First-principles data

When the 237Np Mössbauer spectrum of RbSrNpCl6 (space group P-31c) is calculated with r2SCAN meta-GGA, the isomer shift against NpAl2 (Np) is 30 mm/s.